Calculated properties

## triclinic C2Li3Mn2Na3O14P2 (#1)
HSE06 results
computed smallest valence-to-conduction band separation at the same k-point: 5.17 eV